DFT results

r²SCAN predicts that IrMoNbZr (F-43m) has a stiffness matrix element C11 of 407 GPa, a stiffness matrix element C12 of 126 GPa and a stiffness matrix element C44 of 78.6 GPa.
r2SCAN+U gives Co2P2O7 (P21/c) a stiffness matrix element C46 of -10.3 GPa.
r²SCAN gives Ba3MgZn (Cmcm) a stiffness matrix element C11 of 29.4 GPa, a stiffness matrix element C12 of 7.9 GPa, a stiffness matrix element C13 of 5.3 GPa, a stiffness matrix element C22 of 22.3 GPa, a stiffness matrix element C23 of 7.9 GPa and a stiffness matrix element C33 of 29.2 GPa.
r2SCAN+U gives CeScO3 (Pnma) a stiffness matrix element C11 of 269 GPa, a stiffness matrix element C12 of 109 GPa, a stiffness matrix element C13 of 129 GPa, a stiffness matrix element C22 of 267 GPa, a stiffness matrix element C23 of 113 GPa and a stiffness matrix element C33 of 285 GPa.
r²SCAN gives BeCdSe2 (Pna21) a stiffness matrix element C44 of 26.8 GPa, a stiffness matrix element C55 of 23.4 GPa and a stiffness matrix element C66 of 30.3 GPa.
r2SCAN+rVV10 gives C5H10N7NaO2 (P-1) a stiffness matrix element C11 of 40.4 GPa, a stiffness matrix element C12 of 12.2 GPa, a stiffness matrix element C13 of 19.9 GPa, a stiffness matrix element C22 of 38.9 GPa, a stiffness matrix element C23 of 20.8 GPa and a stiffness matrix element C33 of 43.3 GPa.
r²SCAN gives BiNbZr3 (C2/m) a stiffness matrix element C44 of 55.0 GPa, a stiffness matrix element C55 of 41.9 GPa, a stiffness matrix element C66 of 47.9 GPa, a stiffness matrix element C15 of -0.6 GPa, a stiffness matrix element C25 of 2.5 GPa and a stiffness matrix element C35 of 9.7 GPa.
r²SCAN gives InAgBa (C2/m) a stiffness matrix element C46 of 4.3 GPa.